gas-phase reaction TiCl4 + NH3 → TiCl3(NH2) + HCl by ωB97M-V//PBE0-D3(BJ) (remark: not checked against measurements) => enthalpy of reaction at 298 K 55.8 kJ/mol, ΔG_rxn at 298 K and 1 bar 48 kJ/mol, ΔG_rxn at 500 K and 1 bar 42 kJ/mol, ΔG_rxn at 700 K and 1 bar 35 kJ/mol
clean monoclinic HfO2(-111) surface, reaction Hf(CH3COO)4* + 4 H* (on O) → Hf vacancy holding 4 H + Hf(CH3COO)4(g) at a top Hf atom (originally bonded to 6 O), surface area of 1.31 nm² per cell by r2SCAN+rVV10 (remark: not checked against measurements; a state may be metastable; crowded by its periodic images; the last uptake includes an O atom's return to its site) => ΔE_des of the etch product 5.53 eV
beta-N4Si3 [P6_3/m, hexagonal], Sb dopant on a N site, charge -1, spin 1/2, on the N site with 3 Si at a mean 1.74 Å, about Cs symmetry, nucleus: Si with 3 N at 1.76 to 1.83 Å and 1 Sb at 2.36 Å, with the most spin by DD-PBE0 on HSE06 geometries (remark: this charge is never the stable one; the isotropic part lacks core polarization) => A_iso(²⁹Si) -472 MHz, ²⁹Si anisotropic hyperfine parameter b (with A∥ = a + 2b) -31.4 MHz
wurtzite ZnO [P63mc], Se on O's site, charge +1, spin 1/2, about C1 symmetry, nucleus: Zn with 3 O at 1.92 to 1.93 Å and 1 Se at 2.49 Å, 2.49 Å from the atom with the most spin by PBEsol on HSE06 geometries => ⁶⁷Zn quadrupolar coupling constant CQ 36.5 MHz, local spin population from Voronoi analysis 0.033 electrons
amorphous SiO2 with 4.1 OH per nm², reaction [CHO2]* + HfCl4 → Cl* + [CHO2]HfCl3 at a full inhibitor layer of HCOOH (bound by HCOOH + OH* → CHO2* + H2O; 4.1 per nm²), 1.45 nm² cell by HSE06-D3(BJ)//r2SCAN+rVV10 (remark: not checked against measurements; from a constrained structure, not a true saddle; one patch of a glass that a learned potential made; the slab has a lower form) => saddle-point energy relative to the isolated reactants 0.10 eV, transition-state energy relative to the adsorbed state 1.38 eV
aqueous Si–Br bond breaking by H2O with HF as promoter in Si(SiH3)3–Br (cluster model for Si following halogen-based etching), 3 added explicit waters, c(etchant) = 1 mol/L, along the associative path by ωB97M-V/C-PCM//B3LYP-D4 (remark: this method missed its lab check) => ΔG of the reactant complex vs. separated reactants (25 °C) 30.6 kJ/mol, G_rel of the intermediate (adduct, 25 °C, separated reactants as reference) 27.3 kJ/mol, ΔG(separated reactants → product complex) at 25 °C 19.3 kJ/mol
non-crystalline In–Ga–Zn oxide with [In]:[Ga]:[Zn] = 2:1:1, O atom (neighbours Zn at 2.05 Å (which has 4 O), Ga at 2.08 Å (4 O), In at 2.16 Å (6 O), In at 2.19 Å (6 O); 3.81 Å from the defect) at interstitial H (charge -1; as H on metal; nearest metals Ga at 1.8 Å, In at 2.1 Å, Zn at 2.6 Å, Zn at 2.7 Å and In at 3.0 Å) by LAK on r2SCAN geometries (remark: such values missed their lab check; a learned potential made the glass; usually not the lowest form at this charge) => ¹⁷O C_Q 1.31 MHz, electric field gradient asymmetry parameter 0.26
BCl3 on the chlorinated monoclinic HfO2 (-111) surface (Cl: 2.3 terminal, 6.9 bridging per nm²), not dissociated, surface concentration 0.76E14 cm-2 by r2SCAN+rVV10 => surface preparation energy (distortion to the adsorption geometry) 0.00 eV, adsorbate preparation energy 0.00 eV, E_int between the deformed adsorbate and surface -0.35 eV, E_ads,nl (nonlocal dispersion part of the adsorption energy) -0.24 eV, ΔZPE of adsorption 0.01 eV, maximum adsorbate vibrational wavenumber (harmonic approximation) 956 cm⁻¹
zinc-blende SiGe [F-43m], interstitial H next to interstitial O, an ordered alloy, charge -1, Cs symmetry, local vibrational mode: the highest of 8, mainly a stretch of Si-H by RPBE at r2SCAN's lattice (remark: rough, as the stretch pulls hard on its neighbours) => harmonic wavenumber for a supercell of 64 lattice sites with single-k-point sampling 1441 cm⁻¹
isolated neutral Ti–Ir atom pair, most stable electronic state found, E = 0 for the dissociated atoms by scalar-relativistic LDA (remark: not checked against measurements) => interatomic potential at 0.7 Å 671.8 eV, interatomic potential at 0.8 Å 380.3 eV, interatomic potential at 0.9 Å 219.5 eV
low-density amorphous structure of InGaZnO4 at 5.53 grams per cubic centimetre, In atom (bonded to 5 O; 3.88 Å from the defect) at an O vacancy holding one H (charge +1; as H on metal; the missing O was bonded to 1 In, 1 Ga and 1 Zn; nearest metals Ga at 1.7 Å, Zn at 2.0 Å, In at 2.3 Å, Ga at 2.8 Å and Ga at 3.3 Å) by LAK on r2SCAN geometries (remark: such values missed their lab check, which had only other elements; a learned potential made the glass; includes a lasting rearrangement of the glass) => ¹¹⁵In C_Q 213 MHz
Si, Ta interstitial, total spin moment of 2 μB in the +1 charge state and 1 μB in the 0 charge state by HSE06 (remark: the spin is unsure; from an extrapolated curve; such barriers missed their lab check, and real ones can be far lower) => classical e⁻ capture barrier (CCD curve crossing, q_initial = +1) 0.64 eV, classical barrier for hole capture at charge state 0 (configuration-coordinate diagram) 1.14 eV
a-Al2O3 slab with 7.2 surface OH per nm², reaction C2H3O2* + H* → AcOH at a full inhibitor layer of acetic acid (bound by AcOH + OH* → C2H3O2* + H2O; 5.4 per nm²), A = 1.11 nm² per cell by HSE06-D3(BJ)//r2SCAN+rVV10 (remark: r2SCAN+rVV10 missed its lab check on layers' densities and losses; one patch of a glass that a learned potential made; other bonds change too; the slab has a lower form) => reaction energy to the separated products 1.63 eV, energy required to desorb the gaseous product 0.31 eV
V_O near the a-ZrO2/a-SiO2 interface, 5.4 Å into the amorphous SiO2 from interface 1, total charge 0, reaction: Si-Si + H2 → Si-H + H-Si by r²SCAN (remark: one path at one site in one model; may include a change elsewhere in the stack; not checked against measurements) => initial-state energy relative to the isolated neutral site and gas-phase H2 0.41 eV, ETS relative to neutral site + H2(g) 2.77 eV, EFS − E(site⁰) − E(H2, gas) 0.50 eV
cluster of 4 Ni atoms on Ta(110), most stable configuration found, no reaction with the surface by RPBE (remark: the same calculation in r2SCAN+rVV10 missed its lab check) => energy gain per atom on clustering of isolated adatoms (positive if clustering is favorable) 0.04 eV, single-atom removal energy, referenced to an isolated adatom on the surface 0.07 eV, ΔE per atom relative to bulk metal -0.45 eV, cohesive energy per atom of the adsorbed cluster, including its bonding to the surface, vs. free atoms (positive = bound) 4.58 eV, reaction energy for dissociation into adsorbed fragments of 2 and 2 atoms 0.13 eV
free-standing hexagonal BN monolayer with one N atom replaced by CO by dielectric-dependent range-separated hybrid r2SCAN (remark: the conduction band edge is a weakly bound state; such values missed their lab check) => transition level ε(+/0) measured down from the CBM 6.48 eV, transition level ε(0/−) measured down from the CBM 3.19 eV